When orthorhombic NbV₃Mo₂Si₄ (Amm2, orthorhombic) is calculated with PET-MAD-S 1.6 (machine-learned potential), the shear sound speed (polycrystalline) is 3.901 km/s and the θD from elastic constants is 535.7 K.
When monoclinic K₂PbSnGeSe₄ (Cm, monoclinic) is calculated with MACE-MPA-0 (machine-learned potential), the shear sound speed (polycrystalline) is 1.267 km/s and the θD from elastic constants is 134.2 K.
When Sc3BiSe4S2 (P21/m) is calculated with PET-OMat-S (machine-learned potential), the shear sound speed (polycrystalline) is 2.179 km/s and the θD from elastic constants is 253.7 K.
When monoclinic YSc₃Si₆Ge₆ (Cm, monoclinic) is calculated with PET-OMat-S (machine-learned potential), the shear sound speed (polycrystalline) is 3.309 km/s and the θD from elastic constants is 413.9 K.
We ran PBEsol on tetragonal CoPt₅Cu₄ (P4/mmm, tetragonal) and found that its shear sound speed (polycrystalline) is 2.262 km/s and its θD from elastic constants is 319.9 K.
When monoclinic Na₄H₄Cl₅F₃ (Cm, monoclinic) is calculated with PET-MAD-S 1.6+D3(BJ) (machine-learned potential), the shear sound speed (polycrystalline) is 2.038 km/s and the θD from elastic constants is 264.5 K.
When triclinic ordered Sr₁.₂₅Ca₀.₇₅Ni (P1, triclinic) is calculated with PET-OMat-S (machine-learned potential), the shear sound speed (polycrystalline) is 1.788 km/s and the θD from elastic constants is 184.3 K.
When orthorhombic Na₃BaCa₂Sb₂Bi (Amm2, orthorhombic) is calculated with PET-OMAD-S+D3(BJ) (machine-learned potential), the shear sound speed (polycrystalline) is 2.215 km/s and the θD from elastic constants is 238.6 K.
When orthorhombic Fr₃KBr₂Cl₂ (Cmmm, orthorhombic) is calculated with PBEsol, the shear sound speed (polycrystalline) is 1.169 km/s and the θD from elastic constants is 111.0 K.
We ran MACE-MPA-0 (machine-learned potential) on orthorhombic CrCo₇Rh (Imm2, orthorhombic) and found that its shear sound speed (polycrystalline) is 3.459 km/s and its θD from elastic constants is 509.8 K.
When orthorhombic TaMo₅Ir₆ (Pmm2, orthorhombic) is calculated with MACE-MPA-0 (machine-learned potential), the shear sound speed (polycrystalline) is 3.071 km/s and the θD from elastic constants is 411.9 K.
We ran EAM (force field) on monoclinic TiCuAu₈ (C2/m, monoclinic) and found that its shear sound speed (polycrystalline) is 1.321 km/s and its θD from elastic constants is 174.4 K.
When monoclinic CdPb₅S₆ (C2/m, monoclinic) is calculated with r²SCAN, the shear sound speed (polycrystalline) is 1.952 km/s and the θD from elastic constants is 219.8 K.
We ran PET-OMat-S (machine-learned potential) on Cu3AgZn2Ge2Se8 (C2) and found that its shear sound speed (polycrystalline) is 2.097 km/s and its θD from elastic constants is 244.7 K.
We ran SevenNet-l3i5 (machine-learned potential) on orthorhombic Co₄In₃Sn₄Pb (Amm2, orthorhombic) and found that its shear sound speed (polycrystalline) is 1.589 km/s and its θD from elastic constants is 199.9 K.
When orthorhombic ordered Zn₀.₂₅Cd₀.₇₅S₀.₂₅Se₀.₅Te₀.₂₅ (Amm2, orthorhombic) is calculated with PBEsol, the shear sound speed (polycrystalline) is 1.748 km/s and the θD from elastic constants is 195.1 K.